DFT results

When Al9Co3Y2 (space group Cmcm) is calculated with DFT-PBE, the theoretical gap between filled and empty bands at the mesh's k-points, which can be wider than the band gap (0 if under 0.1 eV) is 0.00 eV.
When Gd2Cs3Cl6Br3 (space group R-3c) is calculated with PBE+U, the theoretical gap between filled and empty bands at the mesh's k-points, which can be wider than the band gap (0 if under 0.1 eV) is 4.39 eV.
When FeSm3O6 (space group Cmc21) is calculated with DFT-r2SCAN (remark: 4f levels left out), the theoretical gap between filled and empty bands at the mesh's k-points, which can be wider than the band gap (0 if under 0.1 eV) is 2.51 eV.
When Sn3FeTi5 (space group P63/mcm) is calculated with DFT-PBE, the theoretical gap between filled and empty bands at the mesh's k-points, which can be wider than the band gap (0 if under 0.1 eV) is 0.00 eV.